DFT results

Compound & Space group & System & Functional & Remark & Result \\
\hline
LiCaSb & P4/nmm & point defect Se$_{Sb}$, under +1% of biaxial strain in the (001) plane (on the ordered crystal's own axes), 1 in 8 & LDA & doubtful & total spin moment per cell 0.003 μB; maximum local spin moment 0.000 μB \\
ordered AgCd$_{0.5}$Hg$_{0.5}$AsS$_{3}$ & P1 & - & GGA-PBEsol & - & ΔE$_{mix}$ vs. Cc AgHgAsS$_{3}$ and Cc AgCdAsS$_{3}$ 0.261 meV atom⁻¹ \\